Simulation summary

Task: estimate the MACE-MPA-0 (machine-learned potential) result for tetragonal BaSnZr2O6 (space group P4/mmm).
Answer: lowest optical phonon at the zone centre (negative if imaginary) -151.3 cm⁻¹